Calculated properties

compound, symmetry, functional, result
monoclinic Pb₅STe₄, C2/m, PBEsol, mass density 8.284 g/cc; ⟨dNN⟩ 3.139 Å; lattice parameter along the a axis 7.751 Å; cell parameter along the b axis 4.474 Å; c-axis length 18.45 Å; angle β between the conventional lattice vectors a and c 98.39 °
CdCl2-type CoCl2, R-3m, r²SCAN+rVV10, shear modulus (VRH average) 14.52 GPa; Hill-averaged Young's modulus 37.21 GPa; elastic stiffness c11 82.49 GPa; elastic stiffness c12 30.24 GPa; elastic stiffness c13 10.15 GPa; elastic stiffness c33 29.61 GPa